Computed values

(10-1)-oriented ScBi2S4Br surface (P21/m)
functional: r2SCAN+rVV10
surface formation energy: 0.20 J m⁻²